{"compound": "CdCl2-type nickelous chloride", "system": "nanosheet, 4 layers", "method": "LDA", "maximum local spin moment [Bohr magnetons]": 1.416}
{"compound": "Cr2AsPS8", "system": "nanosheet", "method": "HSE06", "maximum local spin moment [Bohr magnetons]": 3.016}
{"compound": "Rb2KCrF6", "space_group": "Fm-3m", "system": "(110) surface, 9.5 Å film", "method": "PW91", "maximum local spin moment [Bohr magnetons]": 2.773}
{"compound": "1T-HfS2", "space_group": "P-3m1", "system": "neutral H interstitial, under +3% of biaxial strain in the (0001) plane, 27-atom cell", "method": "PBE+D3(BJ)", "maximum local spin moment [Bohr magnetons]": 0.069}
{"compound": "MnNiCl2Br2", "space_group": "C2/m", "system": "nanosheet, 1 layer", "method": "rVV10", "maximum local spin moment [Bohr magnetons]": 4.320}
{"compound": "HfNbZrTiO8", "space_group": "Pm", "method": "PBE+U", "maximum local spin moment [Bohr magnetons]": 0.880}
{"compound": "wurtzite cadmium monosulfide", "system": "Au on the Cd site (AuCd), under -0.8% of biaxial strain in the (0001) plane, 1 in 18", "method": "PBE", "maximum local spin moment [Bohr magnetons]": 0.226}
{"compound": "NaCrSe2", "space_group": "R-3m", "system": "(11-20) surface, 7.3 Å film", "method": "HSEsol", "maximum local spin moment [Bohr magnetons]": 3.327}
{"compound": "Sr2CrO4Cl", "space_group": "Pbcm", "system": "neutral C interstitial, 32-atom cell", "method": "r2SCAN", "remark": "doubtful", "maximum local spin moment [Bohr magnetons]": 1.333}
{"compound": "K2MnF4", "space_group": "I4/mmm", "method": "rSCAN", "maximum local spin moment [Bohr magnetons]": 4.506, "expt.": "ordered moment = 4.5 μB (tetragonal, for Mn, neutron diffraction)"}
{"compound": "KTlCr2F6", "space_group": "Fm-3m", "method": "RPBE", "maximum local spin moment [Bohr magnetons]": 3.772}
{"compound": "NiPO3", "space_group": "C2/m", "system": "sheet, 2 layers", "method": "rev-vdW-DF2", "remark": "not the ground state", "maximum local spin moment [Bohr magnetons]": 1.547}
{"compound": "rhodochrosite (MnCO3)", "space_group": "R-3c", "method": "mBJ", "maximum local spin moment [Bohr magnetons]": 4.583, "expt.": "ordered moment = 5 μB (calcite, for Mn)"}
{"compound": "tetragonal barium metatitanate", "system": "neutral O vacancy (VO) (next to 2 Ti), 30-atom cell", "method": "rSCAN", "maximum local spin moment [Bohr magnetons]": 0.335}
{"compound": "(110) chromium(III) vanadate-III surface", "system": "13.9 Å film", "method": "PBE", "maximum local spin moment [Bohr magnetons]": 2.160}
{"compound": "CoMg2Zn2O5", "space_group": "Imm2", "method": "LDA", "maximum local spin moment [Bohr magnetons]": 2.483}